Simulation summary

diamond (carbon), interstitial Cu, charge +1 | PBEsol (remark: from a small supercell, whose images affect the defect strongly; rough, as a distortion around the defect is nearly unstable) | on-site force constant of Cu (in any direction): 33.3 eV/Å²
amorphous In-Zn oxide (In:Zn = 5:1), In atom (bonded to 6 O; 4.00 Å from the defect) at interstitial H (charge -1; as a hydroxyl; nearest metals In at 2.4 Å, In at 2.7 Å, In at 2.7 Å, In at 2.7 Å and In at 2.8 Å) | HSE06 on r²SCAN geometries (remark: such values missed their lab check, which had only other elements; a learned potential made the glass; it may ionize in a larger cell; metals trap two of the electrons, and in HSE06 such forms are almost never as stable as charge +1) | quadrupole coupling C_Q of ¹¹⁵In: -205 MHz
the aqueous conversion of [Cu(C3H3NS)(H2O)5]²⁺ (octahedral, doublet, ligand bound by 1 ring N) to [Cu(C3H3NS)(H2O)3]²⁺ (square planar, doublet, ligand bound by 1 ring N), balanced by liquid water; ligand, in any protonation state: thiazole | LC-ωPBE-D3(BJ)/SMD//B3LYP-D4 with no outer waters (remark: not checked against measurements) | standard Gibbs energy change at 25 °C: 15.9 kJ/mol
reaction Ir(EtCp)(chd)* → Ir(EtCp)* + chd* on Ir(211) precovered with 1.6 (EtCp) per nm², 1.82 nm² cell, chd: 1,3-cyclohexadiene | optB88-vdW//rev-vdW-DF2 (remark: the same calculation in rev-vdW-DF2 missed its lab check on clean surfaces' barriers) | activation barrier from the adsorbed reactant: 0.68 eV | energy of the transition state relative to the gas-phase reactant: -2.23 eV
the reaction SiBr2N(CH3)2* → N(CH3)2* + SiBr2* on Si-terminated Mo3Si(110) | harmonic transition-state theory on rev-vdW-DF2 (remark: this method missed its lab check on barriers) | log10 of the forward rate constant in s⁻¹ (200 °C): 7.5 | log10 of the forward rate constant in s⁻¹ (300 °C): 8.6 | log10 of the forward rate constant in s⁻¹ (400 °C): 9.3 | log10 of the backward rate constant in s⁻¹ (300 °C, per site at unit coverages): 10.3
single-layer SnS sheet with the SnS-type lattice, at +2% strain along the armchair axis with the other axis held, relaxed from a polar start | LDA (remark: not checked against measurements) | 2D stress along the armchair axis (positive if tensile): 0.49 N/m | 2D stress along the zigzag axis (positive if tensile): 0.34 N/m
a free-standing (011) film of 8 cation layers cut from polar orthorhombic (Pca21) HfO2, polar axis c, bare, faces named by its polarization as cut | one-shot HSE06 on r²SCAN+rVV10 orbitals and geometries (remark: not checked against measurements) | energy of the crystal that it was cut from relative to the bulk monoclinic (P21/c) phase: 71.9 meV per cation
reaction P2* → 2 P* on Ru/Si-terminated CsCl-type RuSi(110) | harmonic transition-state theory on optB88-vdW//rev-vdW-DF2 (remark: the same calculation in rev-vdW-DF2 missed its lab check on barriers) | log10 of the forward rate constant in s⁻¹ (200 °C): 8.3 | log10 of the forward rate constant in s⁻¹ (300 °C): 9.1 | log10 of the forward rate constant in s⁻¹ (400 °C): 9.6 | log10 of the backward rate constant in s⁻¹ (300 °C, per site at unit coverages): 9.1
first intermediate in the aqueous cleavage of the Si-Si bond of Si(NH2)3-SiH3 (a cluster model of silicon-rich nitride) by HF, 3 further explicit waters, etchant at 1 mol/L, associative path; at this point: adduct | ωB97M-V/SMD//B3LYP-D4 | Si-Si Wiberg bond order (bond to the leaving group): 0.86 | intrinsic atomic orbital charge on the central Si: 1.39 e | intrinsic atomic orbital charge on the leaving Si: 0.27 e | Si-O Wiberg bond order (new bond): 0.45
appearance of Cl⁺ from gaseous PbCl$_4$ under electron impact (co-products: PbCl$_3$ + 2 e⁻) | PBE0-D3(BJ)//ωB97X-D3(BJ) (remark: not checked against measurements) | thermochemical threshold energy at 0 K: 15.45 eV
Si-F cleavage by H2O(l) in Si(OH)$_2$F-F, 3 further explicit waters, in pure water, an alternative to the lowest path found, associative path | PBE0-D3(BJ)/SMD//B3LYP-D4 (remark: this method missed its lab check) | Gibbs energy barrier at 25 °C (largest rise from the reactants or any minimum reached first): 49.4 kJ/mol
amorphous InGaZnO4, Ga atom (neighbours O at 1.75, 1.76 and 1.79 Å; nearest metal Ga at 3.04 Å; 2.08 Å from the defect) at an O vacancy (charge +2; the missing O was bonded to 2 Ga and 1 Zn; nearest metals Zn at 1.9 Å, Ga at 2.1 Å, Ga at 2.7 Å, In at 3.6 Å and Ga at 3.8 Å) | LAK ΔSCF on r²SCAN geometries (remark: not checked against measurements; a learned potential made the glass; includes a lasting rearrangement of the glass; without the cell's charged background, about 0.2 eV higher per unit of positive charge) | core-level Ga 2p binding-energy shift (relative to its element's mean in the defect-free film): 0.79 eV
otherwise H-covered Si(111), reaction BCl3(g) → BCl2* + Cl* (dissociative adsorption) at two neighbouring top atoms (bare Si and bare Si), 1.15 nm² cell | r²SCAN+rVV10 | length of the new B-Si bond in the product: 2.02 Å | length of the new Cl-Si bond in the product: 2.09 Å
aq. H$_2$O$_2$ oxidation of SiH$_2$(OH)-Ge(SiH$_3$)$_3$ (Si-Ge bond, SiGe cluster model), 3 further explicit waters, etchant at 1 mol/L, multistep oxidation | LC-ωPBE-D3(BJ)/SMD//B3LYP-D4 (remark: this method missed its lab check; the change with temperature is unreliable; ωB97M-V's barriers for Ge and SiGe are far above those from measured etch rates) | log10 of the Eyring rate per bond in s⁻¹ (80 °C, 1 mol/L of etchant): -6.0
non-crystalline In–Ga–Zn oxide with [In]:[Ga]:[Zn] = 4:2:3, O atom (bonded to 2 In and 2 Zn; 3.44 Å from the defect) at an O vacancy (charge 0; the missing O was bonded to 1 In, 1 Ga and 1 Zn; nearest metals In at 1.4 Å, Zn at 1.9 Å, Zn at 2.7 Å, Ga at 3.1 Å and In at 3.4 Å) | r2SCAN (remark: not checked against measurements; a learned potential made the glass; with the core hole its sign may differ) | initial-state O 1s binding-energy shift (relative to its element's mean in the defect-free film): 0.05 eV | initial-state O 1s binding-energy shift (relative to the same atom without the defect): -0.28 eV
orthorhombic antipolar HfO$_2$ (space group No. 61, Pbca) containing ytterbium on 18.8% of its cation sites and charge-balancing oxygen vacancies on 4.69% of its O sites, stress-free, one quasi-random Hf26Yb6O61 cell | r²SCAN+rVV10 (remark: the antipolar phase is strongly distorted) | volume per cation site: 33.60 Å³
reaction MoOCl⁺(g) → MoO(g) + Cl⁺(g) | ωB97M-V//ωB97X-D3(BJ) (remark: not checked against measurements) | dissociation energy at 0 K: 9.46 eV
gas-phase electron-impact dissociative ionization e + RuOCl₂ → RuCl₂⁺ + O + 2e | r²SCAN-D4//ωB97X-D3(BJ) (remark: not checked against measurements; a ground state's spin is unsure) | thermochemical threshold energy at 0 K: 14.03 eV
gaseous In(NH2)2, name: diamidoindium | r²SCAN-D4//ωB97X-D3(BJ) (remark: not checked against measurements) | vertical ionization energy: 7.65 eV | adiabatic ionization energy: 6.78 eV | vertical electron affinity: 1.25 eV | adiabatic electron affinity: 1.70 eV | anion vertical detachment energy: 1.90 eV
OH adsorbed on the clean Ni(111) surface, coverage 1.20 per nm², intact | r²SCAN+rVV10 (remark: this method missed its lab check) | adsorption energy (negative if bound): -3.61 eV
antipolar orthorhombic (Pbca) HfO2 with Ce on 6.25% of the cation sites, clamped to the polar phase's (111) plane at -3% biaxial strain, in its own lowest orientation, one quasi-random Hf30Ce2O64 cell | r2SCAN (remark: not checked against measurements) | shortest edge of the pseudocubic cell: 4.990 Å | middle edge of the pseudocubic cell: 5.036 Å | longest edge of the pseudocubic cell: 5.191 Å
one Ta atom on defect-free freestanding single-layer 1H-MoTe$_2$ | rev-vdW-DF2 on r²SCAN+rVV10 geometries (remark: not checked against measurements; the top is a crossing of two electronic states; assumes that the spin changes freely) | barrier to pass through the sheet from its deepest site: 4.27 eV
polar orthorhombic (Pca21) ZrO$_2$, (011) film at -2% biaxial strain | LDA (remark: not checked against measurements) | mean static permittivity (at fixed strain): 23.7 | static permittivity normal to the film (at fixed strain): 25.4 | mean optical permittivity: 5.51 | static permittivity along the long axis a (at fixed strain): 20.0 | static permittivity along b (at fixed strain): 25.8 | static permittivity along the polar axis c (at fixed strain): 25.4
the reactant complex of the gas-phase silylation RhCl(PF3)2 + SiH4 → Rh(SiH3)(PF3)2 + HCl, singlet | PBE0-D3(BJ)//ωB97X-D3(BJ) (remark: not checked against measurements) | enthalpy at 298 K relative to the separated reactants: -83.9 kJ/mol
amorphous In-Ga-Zn oxide (In:Ga:Zn = 1:1:2), In atom (bonded to 6 O; 3.88 Å from the defect) at interstitial H (charge -1; as H on metal; nearest metals Zn at 1.7 Å, Zn at 1.7 Å, Zn at 2.7 Å, In at 2.9 Å and Zn at 3.0 Å) | LAK on r²SCAN geometries (remark: such values missed their lab check, which had only other elements; a learned potential made the glass; usually not the lowest form at this charge) | quadrupole coupling C_Q of ¹¹⁵In: 229 MHz
intermediate in the aqueous cleavage of the Si-C bond of Si(CH2SiH3)2F-CH2SiH3 (a cluster model of SiC or SiCO) by HF, 3 further explicit waters, etchant at 1 mol/L, associative path; at this point: adduct | ωB97M-V/SMD//B3LYP-D4 | Si-C Wiberg bond order (bond to the leaving group): 0.80 | intrinsic atomic orbital charge on the central Si: 1.59 e | intrinsic atomic orbital charge on the leaving C: -1.07 e
Ruddlesden-Popper-type Ba$_2$HfO$_4$, (001) film at +2% biaxial strain, space group I4/mmm | r²SCAN+rVV10 (remark: not checked against measurements; functionals give different space groups) | strain energy relative to the stress-free cell: 73.2 meV per formula unit | mean in-plane stress (positive if tensile): 4.8 GPa
hydroxylated α-cristobalite SiO$_2$(101) (4.9 OH/nm², single silanols), etch step (*CH2)(*O)2SiF + H2O(g) → (*CH2)(*O)SiF(OH) + *OH (H2O breaking the Si-O back bond; CH2 in place of one of the site's O neighbours), 1.63 nm² cell | transition-state theory on HSE06-D3(BJ)//r²SCAN+rVV10 with a CCSD(T) cluster correction (remark: r2SCAN+rVV10 missed its lab check on barriers; a higher saddle may lie on the way) | log10 of the rate of crossing the barrier in s⁻¹ (from the gas at 1 Torr, per free site, 25 °C): -20.6 | log10 of the rate of crossing the barrier in s⁻¹ (from the gas at 1 Torr, per free site, 250 °C): -11.1 | log10 of the rate of crossing the barrier in s⁻¹ (from the gas at 1 Torr, per free site, 600 °C): -6.0 | log10 of the rate constant of crossing the barrier in s⁻¹ (from the adsorbed state, 25 °C): -19.7 | log10 of the rate constant of crossing the barrier in s⁻¹ (from the adsorbed state, 250 °C): -6.3 | log10 of the rate constant of crossing the barrier in s⁻¹ (from the adsorbed state, 600 °C): 0.7
gas-phase electron-impact dissociative ionization e + ZnH(SH) → Zn(SH)⁺ + H + 2e | r²SCAN-D4//ωB97X-D3(BJ) (remark: not checked against measurements) | thermochemical threshold energy at 0 K: 11.61 eV
Lu + Ir system (two neutral atoms in free space), lowest electronic state found, head-on collision, by centre-of-mass energy | scalar-relativistic Hartree-Fock (remark: not checked against measurements; lacks spin-orbit coupling, which matters here) | distance of closest approach (at 1 eV): 1.977 Å | distance of closest approach (at 3 eV): 1.833 Å | distance of closest approach (at 10 eV): 1.638 Å | distance of closest approach (at 30 eV): 1.437 Å | distance of closest approach (at 100 eV): 1.199 Å
dissociative attachment process e + BH$_3$(CO) → H⁻ + BH$_2$(CO) in the gas phase | r²SCAN-D4//ωB97X-D3(BJ) (remark: not checked against measurements) | thermochemical threshold energy at 0 K: 2.48 eV
clean RuAl(110) slab, C atom (in C2H6Al; bonded to 3 H and Al, and to Ru of the surface) of reacted AlHMe2 (split into C2H6Al (on Ru) and H (on Ru)), coverage 1.00 per nm² | r²SCAN+rVV10 (remark: other products may be lower) | shortest bond length C-H: 1.09 Å | longest bond length C-H: 1.10 Å | bond length C-Al: 2.20 Å | bond length C-Ru (to the surface): 2.31 Å | height above the adsorbate-free surface's top heavy atom: 2.4 Å